PBEsol predicts that the (110) face of AlFe2Si (space group P4/mmm) (3.9 Å film) has a density of states within about 0.2 eV of the Fermi energy of 0.885 states/eV per atom and a maximum spin magnetic moment on a single atom of 1.739 Bohr magnetons. PBEsol gives the (001) face of GeHoTi (space group P4/nmm) (7.6 Å film) a density of states within about 0.2 eV of the Fermi energy of 2.199 states/eV per atom, a spin polarization P close to the Fermi level of -64.18 % and a maximum spin magnetic moment on a single atom of 3.591 Bohr magnetons. r2SCAN predicts that the (110) face of rutile molybdenum dioxide (space group P42/mnm) (13.9 Å film) has a density of states within about 0.2 eV of the Fermi energy of 0.430 states/eV per atom. r2SCAN gives the (110) face of CoMnSiV (space group F-43m) (4.0 Å film) (remark: doubtful) a density of states within about 0.2 eV of the Fermi energy of 0.717 states/eV per atom, a spin polarization P close to the Fermi level of -17.13 % and a maximum spin magnetic moment on a single atom of 2.632 Bohr magnetons. HSE06 predicts that the (11-20) surface of RbPdF6 (space group R-3m) (7.7 Å film) (remark: doubtful: the cells may be in different spin or electronic states, so their differences needn't come from the stated change) has a density of states within about 0.2 eV of the Fermi energy of 0.438 states/eV per atom. HSE06 predicts that a (10-11) film of Fe3Ga2 (about 8 Å thick, with Cu for the outermost Fe) has a density of states within about 0.2 eV of the Fermi energy of 0.329 states/eV per atom, a spin polarization P close to the Fermi level of -22.89 % and a maximum spin magnetic moment on a single atom of 2.901 Bohr magnetons. r²SCAN+D3(BJ) predicts that the (010) surface of BaAgF6 (space group C2/m) (11.5 Å film) has a density of states within about 0.2 eV of the Fermi energy of 0.389 states/eV per atom. PBEsol gives the (101) face of ε-dititanium nitride (5.1 Å film) a density of states within about 0.2 eV of the Fermi energy of 1.060 states/eV per atom. PBEsol gives the (100) surface of Ta5Pt (space group C2/m) (4.8 Å film) (remark: doubtful) a density of states within about 0.2 eV of the Fermi energy of 1.343 states/eV per atom. r2SCAN gives the (001) face of vanadium (space group Fd-3m) (8.0 Å film) a density of states within about 0.2 eV of the Fermi energy of 1.060 states/eV per atom. LDA gives a slab cut parallel to the (11-20) plane of CZr3 (about 8 Å thick, with Ta for the outermost Zr) a density of states within about 0.2 eV of the Fermi energy of 1.153 states/eV per atom. r²SCAN+rVV10 gives CCrMoN (space group P3m1) a density of states within about 0.2 eV of the Fermi energy of 0.488 states/eV per atom and a mean Fermi velocity ⟨v_F⟩ of 4.184 10⁵ m/s. HSE06 predicts that a (101) film of V5W4Ru (about 9 Å thick ({510} on the underlying cubic axes), with Ta for the outermost V) has a density of states within about 0.2 eV of the Fermi energy of 0.536 states/eV per atom. r²SCAN+D3(BJ)-ATM gives the (110) face of Mo5Ta4Ti (space group P4/mmm) (6.8 Å film) (remark: doubtful) a density of states within about 0.2 eV of the Fermi energy of 0.929 states/eV per atom. PBEsol predicts that the (110) face of PdPtTe4 (space group C2/m) (7.9 Å film) has a density of states within about 0.2 eV of the Fermi energy of 0.473 states/eV per atom. r2SCAN gives a (001) film of Au5Zn2Ga2 (about 10 Å thick (on the ordered crystal's own axes), with Pt for the outermost Au) a density of states within about 0.2 eV of the Fermi energy of 0.232 states/eV per atom.